At the rev-vdW-DF2 level, Ir(CF3C(O)CC(CF3)O)(CO)2 on Ir(100) shows a longest C-F bond length in the adsorbate of 1.35 Å.